Within rev-vdW-DF2, the reaction Ir(MeCp)(chd)* → Ir(cyclo[C(CH2)CHCHCHCH])(chd)* + H* on Ir(211) (chd: 1,3-cyclohexadiene) (remark: this method puts whole depositions too far uphill; a pose with a barely broken bond is lower) is found to have a reaction energy at infinite separation of the adsorbed species of -1.13 eV.